Calculated properties

According to r²SCAN+D3(BJ), a neutral P-on-Se antisite in ScZrPSe (space group #160) (52-atom cell) has a density of electronic states g(E) within roughly 0.4 eV on either side of the Fermi level of 0.315 states/eV per atom.

According to TASK, a neutral vanadium-on-Cu antisite in VCuGa2 (space group #123) (32-atom cell) has a density of electronic states g(E) within roughly 0.4 eV on either side of the Fermi level of 0.352 states/eV per atom.

At the MS0 level, a neutral Mg vacancy (next to 6 Al, 1 Ba and 7 Mg) in BaMg7Al5 (space group Cm) (26-atom cell) shows a density of electronic states g(E) within roughly 0.4 eV on either side of the Fermi level of 0.408 states/eV per atom.

According to optB88-vdW, Pd13In3 (space group #38) has a density of electronic states g(E) within roughly 0.4 eV on either side of the Fermi level of 0.825 states/eV per atom.